DFT results

CaY4Rh5 (P4/mmm); MS-B86bl (remark: doubtful: it includes the strain energy of another functional's geometry); E_f: -0.70 eV/atom
Rh2Cu (P-3m1), Zn substituting for Cu, 1 in 9; AM05 (remark: doubtful: it includes the strain energy of another functional's geometry); substitution energy: -0.73 eV
CsRbTe (F-43m); r²SCAN; unit-cell edge length a: 8.777 Å
Ag4SnSe5 (I4/m), neutral silver vacancy, 40-atom cell, from the pure elements; r²SCAN; formation energy E_f: 0.63 eV
SbGaSe2Te, sheet; PBEsol (remark: doubtful); E_vac − E_VBM: 5.41 eV
TiSnPt2S8 (P2/m), niobium incorporated on the platinum sublattice (site 1 of 2), 1 in 4; LDA (remark: doubtful: it includes the strain energy of another functional's geometry); substitution energy: -0.92 eV
TiAuAl (F-43m); WC (remark: doubtful); hole effective mass m_h* harmonically averaged over directions: 1.816 m_0
Au5Zn4Ge(1 1 0) (P4/mmm), 6.8 Å film; HSE06; density of electronic states g(E) within roughly 0.2 eV on either side of the Fermi level: 0.316 states/eV per atom
Hf5PtZn4 (P4/mmm), (101) surface, 12.9 Å film; r²SCAN+D3(BJ)-ATM+SOC (remark: doubtful: it includes the strain energy of another functional's geometry); surface energy σ: 2.18 J m⁻²
K2Li2ThS4 (C2/m), (010) surface, 8.2 Å film; r²SCAN; E_vac − E_VBM: 4.47 eV
NbPt6Ni2 (C2/m), (100) surface, 5.5 Å film; HSE06; E_vac − E_F: 5.13 eV
Pd5CuAl6 (P2/m), neutral palladium on the aluminum site (8-fold site), 24-atom cell, from the pure elements; vdW-DF-cx (remark: doubtful: it includes the strain energy of another functional's geometry); formation energy E_f: 0.32 eV
HgZnS2 (Pmn21); PET-MAD-S 1.6 (machine-learned potential) (remark: without LO-TO splitting); highest Γ-point phonon frequency: 316 cm⁻¹
Y6CSe3S2 (C2/m), (010) surface, 5.8 Å film; BEEF-vdW; density of electronic states g(E) within roughly 0.2 eV on either side of the Fermi level: 0.774 states/eV per atom
FeSeS (P21/c), chlorine incorporated on the sulfur sublattice, 1 in 8; PBEsol; substitution energy: 1.20 eV
W2IrCo (P4/mmm), neutral cobalt on the iridium site, 32-atom cell; PBEsol; density of electronic states g(E) within roughly 0.4 eV on either side of the Fermi level: 0.628 states/eV per atom
MoAl, (100) film, about 8 Å thick, with Ti for the outermost Al; vdW-DF-cx; E_vac − E_F: 3.53 eV
Pt2Pd12CdAg (I4/mmm); MACE-MPA-0 (machine-learned potential); incompressibility: 149 GPa
H8CdCuO4Cl4 (P-1), neutral hydrogen vacancy (site 3 of 4), 36-atom cell; SOGGA11; cell spin magnetic moment: 1 μ_B; maximum local spin moment: 0.593 μ_B
Ga4B3P7 (Cm), neutral phosphorus vacancy (site 6 of 7), 42-atom cell; HSE06; computed largest energy gap near the Fermi level: 0.559 eV; computed HOMO-LUMO gap: 0.559 eV; cell spin magnetic moment: 1 μ_B; maximum local spin moment: 0.319 μ_B
cooperite (PtS), molybdenum incorporated on the platinum sublattice, 5% Mo; r²SCAN; unit-cell edge length a: 3.497 Å; lattice constant c: 6.095 Å
Pt2Ga2Al (P-3m1); r²SCAN+SOC (remark: doubtful: it includes the strain energy of another functional's geometry); E_f: -0.77 eV/atom
Ag3SbF12 (P-1), neutral F vacancy (site 1 of 6), 32-atom cell, from the pure elements; r²SCAN; formation energy E_f: 1.58 eV
AuGa2(1 1 1) (Fm-3m), 10.5 Å film; r²SCAN+rVV10; density of electronic states g(E) within roughly 0.2 eV on either side of the Fermi level: 0.426 states/eV per atom